formula & system & theory & remark & initial-state Zn 1s core-level binding energy shift relative to the Zn average in the defect-free film [eV] & change in the atom's initial-state Zn 1s binding energy on introducing the defect [eV] \\
\hline
glassy InGaZnO4 & Zn atom (bonded to 5 O; 2.54 Å from the defect) at an O vacancy holding two H (charge 0; as two H on metals; the missing O was bonded to 3 In and 1 Ga; nearest metals Ga at 1.7 Å, In at 2.1 Å, In at 2.3 Å, In at 2.6 Å and Zn at 3.4 Å) & DFT-r2SCAN & not checked against measurements; a learned potential made the glass; with the core hole its sign may differ & 0.27 & 0.01 \\